r²SCAN run on YSiS (space group P3m1) finished: calculated density = 3.96 g/cm^3, formation energy with respect to competing phases = 73 meV per atom, cohesive energy (E_coh) = 5.40 eV/atom, D(EF) = 0.32 per eV per atom
r²SCAN run on Nb6AuIn (space group Pmna) finished: calculated density = 9.91 g/cm^3, formation energy with respect to competing phases = 21 meV per atom, cohesive energy (E_coh) = 5.65 eV/atom, D(EF) = 1.27 per eV per atom
HSE06+D3 run on MgGe₂Si₂Se₂ (space group R-3m, #166) finished: net magnetic moment μ = 0.00 Bohr magnetons per atom
r²SCAN run on La₄B₆O₁₅ (space group C2/c, #15) finished: calculated density = 5.33 g/cm^3, formation energy with respect to competing phases = 23 meV per atom, cohesive energy (E_coh) = 7.00 eV/atom